r2SCAN on r2SCAN+rVV10 geometries gives the reaction In-O + NH3 → In-NH2 + H-O of one molecule with one In-O bond in amorphous phase of InGaZnO4 (lowest value found among bonds of this type) (remark: the same calculation in r2SCAN+rVV10 missed its lab check on reaction energies; a learned potential made the glass; the search is unsure in glasses with a metal; the attacked bond doesn't fully break; includes a lasting rearrangement of the glass) a reaction energy (from the free gas and the empty glass, negative if favourable) of 0.16 eV.

RPBE on rescaled rev-vdW-DF2 geometries predicts that Si/Ti-terminated TiSi(210) with one Ti atom 0.4 Å below the surface replaced by Sn (b < c < a setting, Sn moves off the lattice site on relaxation) (remark: the same calculation in rev-vdW-DF2 missed its lab check on pure metals) has a substitution energy (Sn taken from solid α-Sn, Ti returned to solid Ti) of 1.84 eV and a segregation energy (from the like site 5.1 Å deep, negative if this site is favored) of -2.70 eV.

optB88-vdW//rev-vdW-DF2 predicts that the bond-breaking step MoOCl4* → MoCl4* + O* on silicon-precovered molybdenum (321), 5.4 Si nm⁻² (1.11 nm² surface supercell) (remark: the same calculation in rev-vdW-DF2 missed its lab check on clean surfaces' barriers; the barrier may be too high, as the path starts above the reactants' lowest state; the clean surface's value is doubtful; further bonds break past the saddle) has an energy of the transition state less that on the clean surface, both relative to the gas of 2.71 eV.

rev-vdW-DF2//r2SCAN+rVV10 predicts that N2 adsorbed at a hydroxylated wurtzite ZnO(0001) surface bearing 5.6 OH in bridging sites per nm² (adsorbed as the whole molecule, 0.92 per square nanometre) (remark: not checked against measurements; the slab has an unscreened polarization field) has an adsorption energy (negative if bound) of -0.11 eV.

HSE06 ΔSCF on r2SCAN+rVV10 geometries gives an O atom (bonded to H and C, and to Si of the surface; donating an H bond to O) of intact adsorbed hexafluoroacetylacetone (enol) on clean β-Si3N4(0001) slab (areal coverage of 0.67 per square nanometer) (remark: not checked against measurements; the surface is metastable, as it has a lower form; at best metastable, as a reacted form is lower) a core-level O 1s binding-energy shift (relative to O bonded to H and C in gaseous Hhfac) of -0.35 eV.

DD-RSH-CAM gives Hf incorporated on the Zn sublattice in ordered ZnSe0.25S0.75 (No. 215) (alloy with an ordered atomic arrangement) a zero phonon line (hole capture at charge +1) of 2.38 eV, a relaxation energy (hole capture at charge +1) of 0.37 eV, a mean phonon energy (hole capture at charge +1) of 35 meV, a lower bound on the Huang Rhys factor (hole capture at charge +1) of 10.6, a classical barrier to nonradiative capture (hole capture at charge +1) of 2.73 eV and an emission peak if radiative (hole capture at charge +1) of 2.01 eV.

HSE06-D3(BJ)//r2SCAN+rVV10 predicts that the etch step *OH + *OH → *O + H2O(g) (H2O forming from OH and a neighbouring OH; once the site has reacted with 2 HCl) on pristine rutile GeO2(110) (1.07 nm² supercell) (remark: not checked against measurements; other bonds change too; sensitive to the slab's thickness; the initial surface may have a lower form) has a reaction energy (to the separated products, at the best site found) of 2.19 eV.

B2GP-PLYP-D3(BJ)//ωB97X-D3(BJ) predicts that the gas-phase dissociative electron attachment e⁻ + ScH(tBu)2 → ScH(tBu) + tBu⁻ (remark: not checked against measurements) has a thermochemical threshold energy at 0 K of 2.80 eV.